{"formula": "rutile germanium(IV) oxide(100)", "sg": "P42/mnm, no. 136", "case": "film thickness 11.1 Å", "xc": "MACE-MPA-0 (machine-learned potential)", "specific surface energy [J/m^2]": 0.90}
{"formula": "BaTaS3", "sg": "P63/mmc", "case": "(10-10) surface, 11.7 Å film", "xc": "DFT-PBE", "remark": "doubtful: it includes the strain energy of another functional's geometry", "specific surface energy [J/m^2]": 0.21}